With r²SCAN, we obtain for the (100) surface of β-PbO2 (P42/mnm) (5.0 Å film) an electron affinity of 6.92 eV.

Calculations on triclinic HgTl4S2(100) (P-1) (7.8-Å-thick slab) with HISS+SOC yield a theoretical band gap of 1.49 eV.

Calculations on orthorhombic Cs2Pd3S4(110) (Fmmm) (8.1-Å-thick slab) with r2SCAN+rVV10+SOC (remark: doubtful: it includes the strain energy of another functional's geometry) yield a surface energy of 0.96 J/m2.

With GGA-PBEsol, we obtain for triclinic CsGeTaS5(100) (P-1) (13.2-Å-thick slab) an electron affinity of 4.04 eV.

Calculations on a neutral Mo-on-Ta antisite (next to 1 Mo, 2 Ta and 5 W) in Ta2W4Mo (Cm) (28-atom cell, from the pure elements) with GGA-PBEsol yield a formation energy of 0.07 eV.

Calculations on monoclinic ZrTi2Nb6(010) (C2/m) (9.2-Å-thick slab) with HSE12s yield a theoretical band gap of 0.00 eV.

Calculations on Si substituting for As (SiAs) in rhombohedral FrRb2Ag3As2 (R-3m) (site fraction 1/8) with RS-DDH yield a net spin moment of the cell of 1 μB and a largest spin moment on one atom of 0.161 μB.

Calculations on P substituting for Se (PSe) (site 4 of 4) in a sheet of Zr3TaSe8 (x_P = 4.17%) with LDA yield a work function of 5.35 eV.